- Li2PdRhF8 [Cmmm]: r2SCAN meta-GGA saturation magnetic polarisation Js 0.086 T
- Am6ReO12 [R-3]: r2SCAN meta-GGA saturation magnetic polarisation Js 1.56 T, spin polarisation at the Fermi level 100 %
- AlRuCrZr [F-43m]: r2SCAN meta-GGA saturation magnetic polarisation Js 0.56 T
- Pt₂Ba₅Ge [I4/mcm]: r2SCAN meta-GGA saturation magnetic polarisation Js 0.019 T, spin polarisation at the Fermi level -13 %
- Mn₃SiC [Cmcm]: r2SCAN meta-GGA saturation magnetic polarisation Js 1.58 T, spin polarisation at the Fermi level -37 %
- HfFeSr₂O₆ [P4/mmm]: r2SCAN+U saturation magnetic polarisation Js 0.36 T, spin polarisation at the Fermi level 100 %
- Pt₂MnTi [P4/mmm]: r2SCAN meta-GGA saturation magnetic polarisation Js 0.57 T, spin polarisation at the Fermi level -93 %
- Y3AuN [Cmcm]: r2SCAN meta-GGA saturation magnetic polarisation Js 0.13 T, spin polarisation at the Fermi level 22 %
- Ca₄SrBa₃ [I4/mmm]: r2SCAN meta-GGA saturation magnetic polarisation Js 0.001 T, spin polarisation at the Fermi level 9 %
- Ni8Au [I4/mmm]: r2SCAN meta-GGA saturation magnetic polarisation Js 0.66 T, spin polarisation at the Fermi level -78 %
- RuCr₂Sr₆O₁₂ [P-1]: r2SCAN+U saturation magnetic polarisation Js 0.084 T
- CoPt [Cm]: r2SCAN meta-GGA saturation magnetic polarisation Js 1.06 T, spin polarisation at the Fermi level -62 % [experiment: CoPt (L1_0, P4/mmm): saturation magnetisation = 1.01 T (298 K)]
- CuCs₂F₆ [I4/mmm]: r2SCAN meta-GGA saturation magnetic polarisation Js 0.066 T
- Fe₂MnRbCl₈ [C2/m]: r2SCAN+U+rVV10 saturation magnetic polarisation Js 0.14 T, spin polarisation at the Fermi level -100 %
- UTl₄S₄ [C2/m]: r2SCAN+rVV10 saturation magnetic polarisation Js 0.093 T
- K₂PuB₂O₆ [R-3m]: r2SCAN meta-GGA saturation magnetic polarisation Js 0.30 T